Calculated properties

With DFT (r2SCAN), we obtain for tetragonal LiCaYF6 (I41/a, no. 88) a net magnetic moment μ of 0.00 μ_B/atom. With DFT (r2SCAN), we obtain for rhombohedral Ti2SnB (R-3m, no. 166) a net magnetic moment μ of 0.00 μ_B/atom.